orthorhombic TiTa$_2$Si$_6$ (space group No. 21) (slab: large) was studied in r2SCAN, where its r²SCAN ΔE$_{ads}$(H) equals -0.44 eV. The (001) surface of NiPt6Zn2 (space group Amm2) was studied in r2SCAN, where its r²SCAN ΔE$_{ads}$(H) equals -0.67 eV, its r²SCAN ΔE$_{ads}$(O) equals 1.10 eV and its r2SCAN-calculated ΔΔE_ads(H − O) equals -1.76 eV. Within r2SCAN, the monoclinic Ni3ZnB2(001) surface (space group No. 12) (slab: large) is found to have a r²SCAN ΔE$_{ads}$(H) of -0.23 eV, a CH$_3$ adsorption energy using the regularized-restored SCAN (r²SCAN) functional of 0.45 eV and a r²SCAN adsorption energy difference ΔE_H − ΔE_CH$_3$ of -0.67 eV. The (100) surface of cubic perovskite BaNbO$_3$ (slab: large) was studied in r2SCAN, where its r²SCAN ΔE$_{ads}$(H) equals -0.41 eV. Within r2SCAN, orthorhombic NiP (space group No. 36) (slab: large) is found to have a r²SCAN ΔE$_{ads}$(H) of -0.21 eV and a r2SCAN-calculated ΔΔE_ads(H − S) of 0.31 eV. The (001) surface of tetragonal ordered Hf$_{0.5}$Zr$_{1.5}$Pd (space group No. 99) (slab: large) was studied in r2SCAN, where its r²SCAN ΔE$_{ads}$(H) equals -0.25 eV. Within r2SCAN, the (0001) surface of trigonal Y$_4$Cu$_{33}$ (space group No. 164) (slab: large) is found to have a r²SCAN ΔE$_{ads}$(H) of -0.35 eV, a r²SCAN ΔE$_{ads}$(S) of -1.30 eV and a r2SCAN-calculated ΔΔE_ads(H − S) of 0.95 eV. Within r2SCAN, the (110) surface of tetragonal Ti$_2$CN (space group No. 123) is found to have a r²SCAN ΔE$_{ads}$(H) of 0.04 eV. orthorhombic Sr$_4$La$_{12}$Ni$_{16}$Sn$_{29}$Sb$_3$ (space group No. 35) was studied in r2SCAN (remark: −0.30 eV on another face), where its r²SCAN ΔE$_{ads}$(H) equals -0.83 eV. Within r2SCAN, the (103) surface of LaMgPdGe2 (space group I-4m2) is found to have a r²SCAN ΔE$_{ads}$(H) of -0.13 eV, a CO adsorption energy using the regularized-restored SCAN (r²SCAN) functional of -0.89 eV and a r²SCAN adsorption energy difference ΔE_H − ΔE_CO of 0.77 eV. Within r2SCAN, the (001) surface of WFe39Co2Si12As4 (space group Cmm2) (slab: large) is found to have a r²SCAN ΔE$_{ads}$(H) of -0.77 eV, a r²SCAN ΔE$_{ads}$(S) of -1.30 eV and a r2SCAN-calculated ΔΔE_ads(H − S) of 0.53 eV. The (001) surface of Cu4NiPt4IrTe11I4 (space group C2/m) (slab: large) was studied in r2SCAN, where its r²SCAN ΔE$_{ads}$(H) equals -0.30 eV, its r²SCAN ΔE$_{ads}$(S) equals -1.15 eV and its r2SCAN-calculated ΔΔE_ads(H − S) equals 0.85 eV. The (100) surface of monoclinic Rh$_5$IrSe$_8$ (space group No. 10) (slab: large) was studied in r2SCAN, where its r²SCAN ΔE$_{ads}$(H) equals -0.45 eV, its r²SCAN ΔE$_{ads}$(S) equals -1.09 eV and its r2SCAN-calculated ΔΔE_ads(H − S) equals 0.64 eV. Within r2SCAN, the (120) surface of tetragonal MgCo$_{10}$Zn$_4$Si$_5$ (space group No. 87) is found to have a r²SCAN ΔE$_{ads}$(H) of -0.93 eV. Within r2SCAN, the (0001) surface of rhombohedral Mg$_3$Zr$_4$N$_7$ (space group No. 160) is found to have a r²SCAN ΔE$_{ads}$(H) of -0.71 eV. The (011) surface of Pd2PtGe (space group Pnma) (slab: large) was studied in r2SCAN, where its r²SCAN ΔE$_{ads}$(H) equals -0.59 eV, its r²SCAN ΔE$_{ads}$(S) equals -1.10 eV and its r2SCAN-calculated ΔΔE_ads(H − S) equals 0.50 eV. Within r2SCAN, the (010) surface of orthorhombic Cu$_3$Ge (space group No. 63) is found to have a r²SCAN ΔE$_{ads}$(H) of -0.45 eV, a CH$_3$ adsorption energy using the regularized-restored SCAN (r²SCAN) functional of 0.60 eV and a r²SCAN adsorption energy difference ΔE_H − ΔE_CH$_3$ of -1.06 eV. The (120) surface of CuAu3Al2 (space group Pmn21) (slab: large) was studied in r2SCAN, where its r²SCAN ΔE$_{ads}$(H) equals 0.07 eV, its CO adsorption energy using the regularized-restored SCAN (r²SCAN) functional equals -0.74 eV and its r²SCAN adsorption energy difference ΔE_H − ΔE_CO equals 0.81 eV. The (0001) surface of Zr4O2N3 (space group R-3m) (slab: large) was studied in r2SCAN, where its r²SCAN ΔE$_{ads}$(H) equals 0.76 eV. Within r2SCAN, the (001) surface of monoclinic BiZr$_8$Te$_{15}$ (space group No. 12) is found to have a r²SCAN ΔE$_{ads}$(H) of 0.01 eV. The (0001) surface of trigonal Pd$_9$B$_2$ (space group No. 162) (slab: large) was studied in r2SCAN, where its r²SCAN ΔE$_{ads}$(H) equals -0.77 eV, its r²SCAN ΔE$_{ads}$(O) equals 1.05 eV and its r2SCAN-calculated ΔΔE_ads(H − O) equals -1.83 eV. Within r2SCAN, the (001) surface of tetragonal TiNbWBi (space group No. 129) (slab: large) is found to have a r²SCAN ΔE$_{ads}$(H) of 0.75 eV. The (001) surface of orthorhombic Ni$_4$GeB (space group No. 62) (slab: large) was studied in r2SCAN, where its r²SCAN ΔE$_{ads}$(H) equals -0.78 eV, its r²SCAN ΔE$_{ads}$(Cl) equals -1.62 eV and its r2SCAN-calculated ΔΔE_ads(H − Cl) equals 0.84 eV. Within r2SCAN, the (001) surface of Mn2GaAl3B2 (space group Pmmn) (slab: large) is found to have a r²SCAN ΔE$_{ads}$(H) of 0.09 eV, a r²SCAN ΔE$_{ads}$(N) of -1.27 eV and a r2SCAN-calculated ΔΔE_ads(H − N) of 1.36 eV. Within r2SCAN, the (210) surface of cubic LiCoH$_3$ (space group No. 221) is found to have a r²SCAN ΔE$_{ads}$(H) of 0.22 eV. Within r2SCAN, orthorhombic ZrSn$_2$ (space group No. 63) (slab: large) is found to have a r²SCAN ΔE$_{ads}$(H) of 0.19 eV, a r²SCAN ΔE$_{ads}$(N) of -0.09 eV and a r2SCAN-calculated ΔΔE_ads(H − N) of 0.28 eV. Within r2SCAN, the (001) surface of monoclinic NiAu$_{31}$Tl$_{15}$PbSb$_4$P$_{28}$ (space group No. 6) (slab: large) (remark: relaxed again to a volume 8% larger than its try's) is found to have a r²SCAN ΔE$_{ads}$(H) of -0.03 eV, a CO adsorption energy using the regularized-restored SCAN (r²SCAN) functional of -1.48 eV and a r²SCAN adsorption energy difference ΔE_H − ΔE_CO of 1.46 eV. Within r2SCAN, the (010) surface of monoclinic Ag$_2$In$_8$As$_7$Te$_3$ (space group No. 5) (slab: large) is found to have a r²SCAN ΔE$_{ads}$(H) of -0.62 eV, a r²SCAN ΔE$_{ads}$(Cl) of -0.56 eV and a r2SCAN-calculated ΔΔE_ads(H − Cl) of -0.06 eV. The (001) surface of tetragonal Mn$_2$RhAu (space group No. 129) (slab: large) was studied in r2SCAN, where its r²SCAN ΔE$_{ads}$(H) equals 0.14 eV, its r²SCAN ΔE$_{ads}$(O) equals 1.69 eV and its r2SCAN-calculated ΔΔE_ads(H − O) equals -1.54 eV. The (100) surface of monoclinic BaRhPdBi$_2$ (space group No. 11) was studied in r2SCAN, where its r²SCAN ΔE$_{ads}$(H) equals -0.33 eV, its CO adsorption energy using the regularized-restored SCAN (r²SCAN) functional equals -1.72 eV and its r²SCAN adsorption energy difference ΔE_H − ΔE_CO equals 1.39 eV. The (010) surface of monoclinic CuSbSe (space group No. 8) (slab: large) was studied in r2SCAN, where its r²SCAN ΔE$_{ads}$(H) equals -0.19 eV, its r²SCAN ΔE$_{ads}$(Cl) equals -0.82 eV and its r2SCAN-calculated ΔΔE_ads(H − Cl) equals 0.62 eV. The (10$\bar{1}$) surface of monoclinic Ta$_{14}$W$_6$AsS$_{39}$ (space group No. 6) (slab: large) was studied in r2SCAN, where its r²SCAN ΔE$_{ads}$(H) equals -0.99 eV.